DFT results

With r2SCAN, we obtain for C_Al at a c-type screw threading dislocation in hexagonal AlN (aluminum nitride) (P63mc) (screw dislocation, b = [0001], line parallel to b, lowest-energy core configuration found, 1 defect per 10.0 Å of dislocation length) a nearest-neighbor distance of C at the dislocation core, charge state +1 of 1.32 Å, a net atomic charge of C at the dislocation core from Löwdin population analysis, charge state +1 of 0.45 e, a distance of the lowest-energy site from the dislocation core centre, charge state +1 of 1.1 Å and a Voronoi excess volume, before segregation, of its most favourable core site at charge +1 of 11.7 %.
With PW6B95-D3(BJ)//ωB97X-D3(BJ), we obtain for the encounter complex in the gas-phase protolytic reaction of Nb(CH3O)2Cl3 with CH3OH yielding Nb(CH3O)3Cl2 and HCl (in the singlet electronic state) (remark: not checked against measurements) a 298 K enthalpy referenced to the isolated reactants of -72.2 kJ/mol.
Calculations on zinc on the hafnium site near the interface of a-HfO2 on a-In3GaZn2O8 (distance to interface 1 = 0.1 Å, in a-In3GaZn2O8, O coordination number 6) with HISS (remark: one site in one model; shallow levels aren't counted) yield a stable charge state at the a-In3GaZn2O8 VBM of 0.00 e and a thermodynamically stable charge state for EF at the a-In3GaZn2O8 CBM of -2 e.
Calculations on the SiH2I2 adsorbate on a tetragonal WSi2(112) slab with Si termination and a pre-existing Br adlayer of 6.4 atoms nm⁻² (1.24 nm² surface supercell) with rev-vdW-DF2 (remark: the surface itself rearranges; the layer has a lower arrangement that the search missed) yield an I–Si bond distance in the adsorbate of 2.46 Å and a maximum Si-H bond length within the adsorbate of 1.49 Å.
With PBE0-D3(BJ)/SMD//B3LYP-D4, we obtain for the Si–N bond-breaking reaction of Si(NH2)3-NHSiH3 (a cluster representing silicon nitride) with HF and H3PO4 in water (with 3 extra water molecules treated explicitly, 1 mol L⁻¹ preassembled etchant, via an associative pathway) (remark: this method missed its lab check; the change with temperature is unreliable; probably overstates the barrier, as another protonated group would leave first; a deeper minimum may come first, from which it would be higher; ωB97M-V's Si-N barriers are far below those from measured etch rates) a log10 of the pseudo-first-order Eyring rate constant per bond in s⁻¹ at 80 °C and 1 mol/L preassociated etchant of 6.0 and a log10 of the pseudo-first-order Eyring rate constant per bond in s⁻¹ at 160 °C and 1 mol/L preassociated etchant of 7.3.
Calculations on Zr-doped rock-salt MgO (1 Zr replacing Mg, 1 Mg vacancy, 16 formula units) (lowest-energy configuration found, zero stress, space group I4/mmm, pseudocubic axes with a ≤ b ≤ c) with PBEsol (remark: not checked against measurements) yield a lattice parameter along the a axis of 4.237 Å, a b-axis length of 4.237 Å, a unit-cell edge length c of 4.273 Å and a formula unit volume Vfu of 19.18 Å³.
Calculations on the reaction ScCp3* → ScCp2* + (Cp)* on Al/Sc-terminated Al3Sc(111) precovered with 10.3 Sc per nm² (2.03 nm² surface supercell) with r2SCAN+rVV10//rev-vdW-DF2 (remark: the same calculation in rev-vdW-DF2 missed its lab check on clean surfaces' barriers; may include the slab's own magnetism; an adsorbed state may be short-lived; it may split as it lands; the program warned about an electronic state; only an estimate, as no saddle converged) yield an energy barrier for the surface reaction from the adsorbed initial state of 0.51 eV.
With LAK on r2SCAN geometries, we obtain for an O atom (bonded to 2 In and 2 Zn at 1.98 to 2.53 Å) in amorphous In-Zn-O with In:Zn = 5:1 (defect-free, melt-quenched sample 6) (remark: such values missed their lab check; a learned potential made the glass) a C_Q(¹⁷O) of 2.21 MHz.
With PBEsol, we obtain for the band of the Co-Mo stretch of Mo bonded to two Cl, four Co and O (mixed with the motion of the slab's own bonds; symmetric Co-O stretch of O bonded to two Co and Mo; one mode per cell) at the reacting site after the step MoO2Cl2 → MoOCl2* + O* on bare Co(0001) (0.8 nm² cell) (remark: the product may have lower forms) a mean bond distance of the stretching bonds of 2.195 Å.
Calculations on the reaction Zr* + 4 F* + 3 CH3OH(g) → Zr vacancy + ZrF(OCH3)3(g) + 3 HF(g) at a top Zr atom (originally bonded to 6 F) on amorphous ZrF4 (1.39 nm² cell) with RPBE//r2SCAN+rVV10 (remark: r2SCAN+rVV10 missed its lab check on which materials etch; one site of one small amorphous model) yield an overall reaction energy per removed atom of 2.83 eV.
Calculations on the Sc_Hf–Sc_Hf center in baddeleyite-type hafnium oxide (charge -1, spin 1/2, about C1 symmetry, nucleus: O with 3 Hf at 2.04 to 2.18 Å, 2.71 Å from the atom with the most spin) with HSE06 (remark: this charge is never the stable one) yield an isotropic ¹⁷O HFCC of -10.8 MHz, an axial component of the ¹⁷O hyperfine tensor, (A∥ − A_iso)/2 of -8.42 MHz, an atomic spin population (Voronoi partitioning) of 0.047 electrons, a site-projected net spin of s character (PAW sphere) of 0.002 electrons and a p-orbital spin population in the atom's PAW sphere of 0.043 electrons.
Calculations on Sn_Mg in cubic ordered Mg0.75Cd0.25Te (P-43m) (alloy with ordered site occupancies) with r2SCAN+rVV10 with HSE06 band edges yield a no-phonon line energy for electron trapping by the defect in charge state +1 of 1.42 eV, a Franck–Condon relaxation energy on electron trapping by the +1 charge state of 0.36 eV, an average phonon energy ⟨ħω⟩ for electron trapping at a defect of charge +1 of 19 meV, a lower-bound estimate of the Huang–Rhys parameter S for electron trapping in charge state +1 of 18.8, a classical energy barrier to non-radiative electron capture by the defect in charge state +1 of 0.77 eV and a full width at half maximum of the emission band at 300 K for electron capture at charge +1 of 0.33 eV.
With r2SCAN, we obtain for Rh diffusion by exchange with a vacancy in cubic ZrC (zirconium carbide) (Fm-3m) (substitutional on the Zr site, paired with V_Zr) a QTAIM (Bader) net atomic charge of Rh at the saddle point of 0.03 e, a Rh magnetic moment at the saddle point of 0 μB, a V_rel (saddle point) of 3.4 Å³ and a shortest Rh-C interatomic distance at the saddle point of 1.99 Å.
Calculations on Si2H6* dissociation to 2 SiH3* on NbSi2(10-12) (Si-terminated) with a preadsorbed N(CH3)2 coverage of 3.9 nm⁻² (1.53 nm² surface supercell) with harmonic transition-state theory on rev-vdW-DF2 (remark: this method missed its lab check on clean surfaces' barriers; the layer rearranges into a higher form than its reference, and a lower one may exist; an earlier saddle may be higher) yield a common logarithm of the rate constant of the back reaction in s⁻¹ per site, at 300 °C and unit coverages of 6.0 and a log10 of the reactive uptake coefficient at 300 °C, excluding site blocking by the layer of -3.7.
With r2SCAN on r2SCAN+rVV10 geometries, we obtain for a surface O atom (bonded to Si, and to Sn of the adsorbate; 0.3 Å below the adsorbate-free surface's top heavy atom) beside the adsorbed product of the step O-SnMe(NMe2)2* + O3 → O-Sn(NMe2)2(OOOMe)* (earlier: SnMe(NMe2)3 binds at O-H and loses NMe2 as HNMe2) on α-cristobalite SiO2(101) with 4.9 single silanols per nm² (coverage 0.61 per nm²) (remark: the product may have lower forms) an atoms-in-molecules (AIM) charge on O in the ground state of -1.47 e and a net Bader charge of the core-ionized oxygen atom, core-hole charge included of -0.84 e.
With LC-ωPBE-D3(BJ)/SMD//B3LYP-D4, we obtain for the Si-H bond of Si(SiH3)2(OH)-H, a cluster model of Si, cleaved in water by HF with H3O⁺ (associative alternative to the most favorable pathway found, 1 M etchant as a preformed complex, 3 added explicit waters) (remark: this method missed its lab check) a ΔG‡ at 25 °C (maximum rise in G from the reactants or any prior minimum) of 80.0 kJ/mol.